PET-OMat-S (machine-learned potential) gives As2 Nb3 P2 Ta1 (#8) (remark: without LO-TO splitting) a highest Γ-point phonon frequency of 387 cm^-1.
r2SCAN meta-GGA predicts that the V$_{W}^{0}$ defect (site 1 of 3) in Mo1 S3 Te5 W3 (#1) (24-atom cell, from the pure elements) (remark: doubtful: it includes the strain energy of another functional's geometry) has a formation energy of 2.90 eV.
HSE06 hybrid DFT predicts that the Pd$_{Cu}$ defect (12-fold site) in Cu-Al compound Cu$_7$Al$_6$ (#166) (1 in 28) (remark: doubtful) has a DOS within ~0.4 eV of E$_F$ of 0.251 states/eV per atom.
HSE06 hybrid DFT predicts that the Pt$_{Ni}$ defect in Ir-Ni compound IrNi (#166) (1 in 16) (remark: doubtful: it includes the strain energy of another functional's geometry) has a ΔE$_{sub}$ of -0.06 eV.
rMS-RPBEl predicts that VPd9Al2 (P4/mmm) has a DOS within ~0.4 eV of E$_F$ of 0.627 states/eV per atom.
DFT (PBEsol) predicts that Mo₂FeCsO₈ (P-3m1, trigonal) (remark: not the ground state) has a calculated largest energy gap near the Fermi level of 0.859 eV and a calculated energy of the lowest unoccupied state relative to the highest occupied state of 0.859 eV.
r2SCAN meta-GGA gives the Cd_Al defect (next to 8 Al and 4 W) in Ag1 Al8 Ti2 W1 (P4mm) (sublattice concentration 1/16) a length of lattice vector a of 4.041 Å, a lattice parameter c of 11.53 Å, a mean distance between the dopant and its 12 nearest neighbours of 2.826 Å and a lattice volume change on a per-atom basis of 1.216 %.
r2SCAN meta-GGA predicts that the (1 0 1) face of BaFe$_2$Se$_4$ (barium iron selenide) (#87) (8.6 Å film) (remark: not the ground state; doubtful: the gap is so narrow that the bands may be crossed or inverted) has a calculated minimum direct band gap of 0.167 eV.